DFT results

reconstructed clean monoclinic HfO2(001) in which each replaced O then gave way to 2 F, at 11.4 per nm², recoil ejection of HfF4 from the surface, HfF4 with its bridging ligands kicked collectively along the outward normal, 2 Hf–O + 1 Hf–F + 4 F–Hf bonds to the surface, Hf depth 1.22 Å below the top atom, cell area 1.06 nm², 0 K | RPBE on r2SCAN geometries (remark: not checked against measurements) | frozen-fragment dissociation energy for loss of neutral HfF4: 9.93 eV
Br/Si(100) at a coverage of 5.1 nm⁻² (substrate initially bare with p(2×2) buckled dimers), recoil ejection of Br from the surface, 1.18 nm² slab at 0 K, outermost Br launched along the outward normal, 1 bond to substrate Si | r2SCAN+rVV10 on r2SCAN geometries (remark: the same calculation in r2SCAN missed its lab check on differences between elements' cohesive energies) | ΔE for removal of neutral Br to infinity (all atoms frozen): 3.70 eV
monolayer of MoS2, then modified (added Cl: 2.9 per nm²), recoil ejection of Cl from the surface, kick along the outward normal to the Cl atom, which has 1 Cl-Mo bond to the surface and is outermost, 1.40 nm² cell at 0 K | r2SCAN (remark: not checked against measurements) | ΔE for removal of neutral Cl to infinity (all atoms frozen): 3.19 eV
hydroxylated α-Al2O3(0001), with 15.3 bridging OH per nm², then modified (OH replaced by Cl: 15.3 per nm²), recoil ejection of Al2Cl5 from the surface, T = 0 K, supercell area 1.37 nm², outward normal recoil of the whole Al2Cl5 species, with its Al atom 1.71 Å deeper than the topmost atom and 2 Al–Cl bonds to the surface | RPBE on r2SCAN geometries (remark: not checked against measurements) | frozen-fragment dissociation energy for loss of neutral Al2Cl5: 3.87 eV
initially bare Ge(100), with buckled dimers (p(2×2)), then modified (added O: 6.3 per nm²), recoil ejection of GeO from the surface, kick along the outward normal to the group GeO as a whole with ligands that it shared with its neighbours, which has 1 Ge-O and 1 O-Ge bonds to the surface and whose Ge is outermost, 1.28 nm² cell at 0 K | RPBE on r2SCAN geometries (remark: the same calculation in r2SCAN missed its lab check on differences between elements' cohesive energies) | frozen-fragment dissociation energy for loss of neutral GeO: 4.43 eV
initially bare β-Si3N4(10-10), then modified (added HF: 6.8 per nm²), recoil ejection of NH3 from the surface, kick to the intact NH3 along the outward normal, no covalent anchoring, N sitting 0.69 Å lower than the highest atom, cell area 1.32 nm², 0 K | r2SCAN (remark: not checked against measurements) | frozen-fragment dissociation energy for loss of neutral NH3: 0.55 eV
amorphous SiO2 bearing OH, reconstructed and then loaded with 0.7 HF per square nanometre, recoil ejection of SiF(OH) from the surface, T = 0 K, supercell area 1.45 nm², outward normal recoil of the whole SiF(OH) species, with its Si atom 2.58 Å deeper than the topmost atom and 2 Si–O bonds to the surface | r2SCAN+rVV10 on r2SCAN geometries (remark: not checked against measurements; a learned potential made the glass) | frozen-fragment dissociation energy for loss of neutral SiF(OH): 11.21 eV
hydrogen-terminated Si0.5Ge0.5 (100)-(2×1) with singly capped dimer atoms, modified by adding 3.3 × 10¹⁴ cm⁻² of HCl, recoil ejection of GeHSiCl3 from the surface, kick along the outward surface normal applied to GeHSiCl3 as a unit, 1 Ge-Ge and 1 Ge-Si surface bonds, Ge 3.46 Å beneath the topmost atom, 1.22 nm² supercell, T = 0 K | PBEsol on r2SCAN geometries (remark: not checked against measurements) | frozen-fragment dissociation energy for loss of neutral GeHSiCl3: 4.33 eV
initially adsorbate-free Cu(111) slab with H added at an areal density of 1.5 nm⁻², recoil ejection of CuH from the surface, kick along the outward normal to the group CuH as a whole with ligands that it shared with its neighbours, which has 9 Cu-Cu and 2 H-Cu bonds to the surface and whose Cu lies 0.96 Å below the highest atom, 0.66 nm² cell at 0 K | RPBE on r2SCAN geometries (remark: the same calculation in r2SCAN missed its lab check on differences between elements' cohesive energies) | frozen-fragment dissociation energy for loss of neutral CuH: 3.42 eV
initially adsorbate-free Mo(100) slab with S added at an areal density of 10.1 nm⁻², recoil ejection of Mo from the surface, θ = 0° kick along the outward normal to Mo, anchored by 9 Mo-Mo and 4 Mo-S bonds, 1.56 Å below the highest atom, 0.79 nm² cell, 0 K | PBEsol on r2SCAN geometries (remark: the same calculation in r2SCAN missed its lab check on differences between elements' cohesive energies) | ΔE for removal of neutral Mo to infinity (all atoms frozen): 9.06 eV
GaN(0001), with three Cl for every four top Ga atoms, recoil ejection of N from the surface, kick along the outward normal to the N atom, which has 4 N-Ga bonds to the surface and lies 2.76 Å below the highest atom, 1.05 nm² cell at 0 K | r2SCAN+rVV10 on r2SCAN geometries (remark: not checked against measurements) | ΔE for removal of neutral N to infinity (all atoms frozen): 8.80 eV
rearranged form of amorphous InGaZnO4 with OH, recoil ejection of In from the surface, kick along the outward normal to the In atom, which has 6 In-O bonds to the surface and lies 2.19 Å below the highest atom, 1.16 nm² cell at 0 K | r2SCAN (remark: not checked against measurements; a learned potential made the glass) | ΔE for removal of neutral In to infinity (all atoms frozen): 12.39 eV